Simulation summary

crystal; space group; theory; color coordinate L*; redness (a*); CIELAB yellow-blue coordinate b*; chroma (C*_ab)
Pd6AgGa; P4/mmm, #123; r²SCAN; 83; 0.00; 4; 4